Simulation summary

When Ga at the Al position next to Zn at the Al position in wurtzite AlN (charge -1, atom: N with 2 Al at 1.84 Å, 1 Ga at 1.91 Å and 1 Zn at 2.01 Å, 1.9 Å from the defect) is calculated with r²SCAN, the ground-state Bader charge of N is -2.05 e and the N Bader charge variation ΔQ with respect to the perfect lattice is 0.36 e.
We ran r²SCAN on Mg on B's site next to a vacancy of B in h-BN (P63/mmc) (at the measured lattice, charge -2, atom: N with 1 B at 1.46 Å, 1 N at 1.52 Å and 1 Mg at 1.95 Å, 1.0 Å from the defect) and found that its ground-state Bader charge of N is -1.33 e and its N Bader charge variation ΔQ with respect to the perfect lattice is 0.89 e.
We ran r²SCAN on r²SCAN+rVV10 geometries on an N atom (bonded to N, and to O and Hf of the surface) of intact adsorbed N2O on clean (001)-oriented monoclinic HfO2 surface (at a coverage of 0.95/nm²) (remark: the surface is metastable, as it has a lower form; less sure, as electrons probably drifted into a level that the hole pulls down) and found that its Bader charge on N in the core-hole state, including the charge of the hole is -0.30 e and its screening electrons gained by the adsorbate with the core hole (Bader count, which overstates charge transfer) is 0.65.
When Hf at the Si position next to Mg at the Si position in β-Si3N4 (charge -2, atom: N with 1 Si at 1.62 Å, 1 Hf at 1.89 Å and 1 Mg at 1.93 Å, 1.9 Å from the defect) is calculated with r²SCAN, the ground-state Bader charge of N is -1.96 e and the N Bader charge variation ΔQ with respect to the perfect lattice is 0.35 e.